bare (0001) face of ruthenium, TiBr4 adsorbed on a full inhibitor layer of butanethiol (bound by BuSH → C4H9S* + ½ H2; 5.7 per nm²), less one molecule per cell,, 1.57 nm² cell; transition-state theory on optB88-vdW//r2SCAN+rVV10 (remark: not checked against measurements; it binds more strongly between the inhibitors; the adsorbed precursor is ionized, so this holds only at about one per cell; with estimated vibrations); Arrhenius activation energy of molecular desorption at 400 °C 0.96 eV; log10 of the molecular desorption rate constant in s⁻¹ at 250 °C 7.5; log10 of the molecular desorption rate constant in s⁻¹ at 400 °C 9.6; log10 of the molecular desorption rate constant in s⁻¹ at 550 °C 10.9
Ge(100)-(2×1), with one H on each dimer atom, MoO2Cl2 adsorbed, 1.28 nm² cell; r2SCAN+rVV10 (remark: not checked against measurements); adsorption energy for molecular (undissociated) adsorption, negative if favourable -0.47 eV
Si(100)-(2×1), with one H on each dimer atom, carrying the product of Si-H* + Ru(cymene)(chd) → Si-Ru(cymene)(chd·H)*, reaction Ru(cymene)(chd·H)* + H2 → RuH(cymene)* + chd·H2, 1.18 nm² cell, gas at 10 Pa; transition-state theory on HSE06-D3(BJ)//r2SCAN+rVV10 (remark: not checked against measurements; a lower path may exist; the precursor's own reaction is doubtful; the saddle may be that of another motion); lg(r_net / s⁻¹) per site, competing pathways excluded, T = 150 °C -7.0; lg(r_net / s⁻¹) per site, competing pathways excluded, T = 250 °C -4.7; lg(r_net / s⁻¹) per site, competing pathways excluded, T = 350 °C -3.1; lg(r_net / s⁻¹) per site, competing pathways excluded, T = 450 °C -1.9
amorphous HfO2 with 6.7 OH per nm², reaction O-H* + Y(MeCp)3 → O-Y(MeCp)2* + MeCpH (Y(MeCp)3 = tris(methylcyclopentadienyl)yttrium) at a full inhibitor layer of butanethiol (bound by BuSH + OH* → C4H9S* + H2O; 3.3 per nm²), 1.19 nm² cell; ωB97M-V//r2SCAN+rVV10 (remark: not checked against measurements; a spectator ligand has slipped on or left its metal; a surface atom is drawn up, over an unknown barrier; an unconfirmed saddle; crowded by its periodic images; one patch of a glass that a learned potential made); activation barrier from the adsorbed state 2.52 eV
bare (110) face of tungsten, reaction [C4H9O3P]H* + MoF6 → [C4H9O3P]MoF5* + HF at a full inhibitor layer of butylphosphonic acid (bound by BuPO3H2 → PC4H10O3* + ½ H2; 5.4 per nm²), less one molecule per cell,, 1.48 nm² cell; optB88-vdW//r2SCAN+rVV10 (remark: not checked against measurements; a higher saddle may lie on the way; an unconfirmed saddle; the reference layer relaxed to a lower form); ΔE‡ relative to the separated reactants -2.28 eV; activation barrier from the adsorbed state 0.95 eV
(2×1)-O/Mo(110) with 1/2 ML of O at 3-fold sites, reaction HfCl4 → HfCl3* + Cl* at a full inhibitor layer of (dimethylamino)trimethylsilane (bound by SiMe3(NMe2) → SiC3H9* + C2H6N*; 1.1 per nm²), less one molecule per cell,, 1.82 nm² cell, gas at 10 Pa; transition-state theory on rev-vdW-DF2//r2SCAN+rVV10 (remark: not checked against measurements; from a constrained structure, not a true saddle; the product can fall back, so it assumes a further step that takes 1 s; with estimated vibrations); lg(r_net / s⁻¹) per site, competing pathways excluded, T = 150 °C 2.9; lg(r_net / s⁻¹) per site, competing pathways excluded, T = 250 °C 2.4; lg(r_net / s⁻¹) per site, competing pathways excluded, T = 350 °C 2.0
amorphous Si3N4 with 4.3 NH2 and 4.3 NH per nm², reaction N-H* + CCTBA → N-Co2(CO)6(C6H10·H)* (with further changes of bonds; CCTBA = dicobalt hexacarbonyl tert-butylacetylene), 1.16 nm² cell; r2SCAN+rVV10 (remark: its edge-sharing tetrahedra may be unusually reactive; one patch of a glass that a learned potential made; other bonds change too; the slab has a lower form); product-state length of the newly formed H–C bond 1.09 Å; product-state length of the newly formed Co–N bond 2.29 Å
hydroxylated hexagonal La2O3(0001), with 10.0 OH per nm², reaction O-H* + MoCl5 → O-MoCl4* + HCl at a full inhibitor layer of butanethiol (bound by BuSH + OH* → C4H9S* + H2O; 5.8 per nm²), 1.20 nm² cell; HSE06-D3(BJ)//r2SCAN+rVV10 (remark: not checked against measurements; from a constrained structure, not a true saddle; the slab has a lower form; the surface has many forms, and lower ones may exist); ΔE‡ relative to the separated reactants 3.63 eV; ΔE‡ shift of the TS level by the inhibitor (inhibited − uninhibited, best site on each) 7.85 eV
fully H-covered 4H-SiC(0001) with one adatom on each top Si site, reaction Si-H* + Ru(PhEt)(Et-chd) → Si-Ru(PhEt)(Et-chd·H)* (Ru(PhEt)(Et-chd) = (1-ethyl-1,4-cyclohexadiene)(ethylbenzene)ruthenium), 0.98 nm² cell; rev-vdW-DF2//r2SCAN+rVV10 (remark: r2SCAN+rVV10 missed its lab check on barriers; a lower path may exist; its electronic state is in doubt; on the hexagonally stacked one of this polytype's two terraces; the path was followed in a higher electronic state; the saddle may be that of another motion); ΔE‡ relative to the separated reactants 2.34 eV
amorphous SiO2 with 4.1 OH/nm², reaction O-H* + MoCl5 → O-MoCl4* + HCl at a full inhibitor layer of (dimethylamino)dimethyl(octyl)silane (bound by SiMe2(nOct)(NMe2) + H* → SiC10H23* + C2H7N; 2.8 per nm²), 1.45 nm² cell, gas at 10 Pa; transition-state theory on rev-vdW-DF2//r2SCAN+rVV10 (remark: not checked against measurements; a higher saddle may lie on the way; an unconfirmed saddle; one patch of a glass that a learned potential made; the slab has a lower form; with estimated vibrations); log10(k/s⁻¹) from the adsorbed state at 400 °C -14.3
amorphous MoO3 with 4.1 OH per nm² (a model of molybdenum's native oxide), reaction O-H* + Ru(tmm)(CO)3 → O-Ru(CO)3(tmm·H)* (Ru(tmm)(CO)3 = tricarbonyl(trimethylenemethane)ruthenium) at a full inhibitor layer of pyridine (bound by pyridine → C5H4N* + H*; 2.0 per nm²), 1.46 nm² cell; optB88-vdW//r2SCAN+rVV10 (remark: not checked against measurements; a structure isn't fully relaxed; from a constrained structure, not a true saddle; one patch of a glass that a learned potential made); ΔE‡ relative to the separated reactants -0.10 eV; activation barrier from the adsorbed state 0.94 eV; ΔE‡ shift of the TS level by the inhibitor (inhibited − uninhibited, best site on each) -0.10 eV
amorphous Al2O3 with 7.2 OH per nm², carrying the product of O-H* + MoOF4 → O-MoOF3* + HF, reaction MoOF3* + H2 → MoHOF2* + HF, 1.11 nm² cell; HSE06-D3(BJ)//r2SCAN+rVV10 (remark: not checked against measurements; one patch of a glass that a learned potential made; the slab has a lower form); E(adsorbed products) − E(separated reactants) 0.89 eV; reaction energy between isolated reactants and isolated products 1.08 eV; ΔE_des (gaseous product) 0.19 eV
bare (110) face of copper, reaction MoO2Cl2 → MoO2Cl* + Cl* at a full inhibitor layer of aniline (bound by aniline → C6H6N* + ½ H2; 3.7 per nm²), less one molecule per cell,, 1.08 nm² cell; r2SCAN+rVV10 (remark: not checked against measurements); E(adsorbed products) − E(separated reactants) -3.11 eV
bare (0001) face of cobalt, (2,4-dimethylpentadienyl)(ethylcyclopentadienyl)ruthenium adsorbed, 0.84 nm² cell, gas at 10 Pa; transition-state theory on r2SCAN+rVV10 (remark: a lower, reacted state exists); log10 of the equilibrium site occupancy (fraction of sites) by the intact molecule at 250 °C, neglecting reactions -1.9
NH-covered TiN(111) with one group on every site that the next nitrogen layer would occupy, reaction Ru(dmbd)(CO)3 → Ru(dmbd)(CO)2* + CO (Ru(dmbd)(CO)3 = tricarbonyl(2,3-dimethylbutadiene)ruthenium), 0.93 nm² cell; RPBE//r2SCAN+rVV10 (remark: r2SCAN+rVV10 missed its lab check on barriers; the saddle may be that of another motion); activation barrier from the adsorbed state 1.67 eV; ΔE‡ relative to the separated reactants 2.02 eV
bare (111) face of iridium, reaction SiC5H14N* → SiC4H12N* + CH* + H* at a full inhibitor layer of (dimethylamino)trimethylsilane (bound by SiMe3(NMe2) → SiC5H14N* + ½ H2; 1.9 per nm²), 1.59 nm² cell; transition-state theory on rev-vdW-DF2//r2SCAN+rVV10 (remark: r2SCAN+rVV10 missed its lab check on layers' densities and losses; faster ways of decomposing weren't searched; other bonds change too; the product can fall back, so it assumes a further step that takes 1 s; the products may lie far above their lowest places; with estimated vibrations); lg(r_net / s⁻¹) per site, competing pathways excluded, T = 150 °C 8.0; lg(r_net / s⁻¹) per site, competing pathways excluded, T = 250 °C 8.9; lg(r_net / s⁻¹) per site, competing pathways excluded, T = 350 °C 8.4; lg(r_net / s⁻¹) per site, competing pathways excluded, T = 450 °C 7.2